Computed values

| compound | space group | system | method | remark | result |
|---|---|---|---|---|---|
| Al3Ti | I4/mmm, no. 139 | C(i)-V(Ti) associate, D022 structure | PBEsol | not checked against measurements; probably only metastable against splitting into two defects | formation energy above that of the most favorable C site, at the Al-rich extreme where the formation energy of a native defect falls to zero 1.03 eV; formation energy above that of the most favorable C site, at the Ti-rich extreme where the formation energy of a native defect falls to zero 2.90 eV; formation energy above that of the most favorable C site, for chemical potentials at the middle of their allowed range 1.97 eV |
| TiSi2 | Cmcm | interstitial C | r2SCAN | not checked against measurements | formation energy above that of the most favorable C site, at the Si-rich extreme where the formation energy of a native defect falls to zero 0.59 eV |